PBEsol run on Cd3Hg2ZnTe6 [P1] finished: calculated energy gap between occupied and unoccupied states = 0.164 eV, calculated maximum gap around the Fermi energy = 0.245 eV
r²SCAN run on (110) tetragonal Pd3Sc2Mg surface [P4/mmm, tetragonal], 9.3 Å thick finished: surface formation energy = 1.25 J/m^2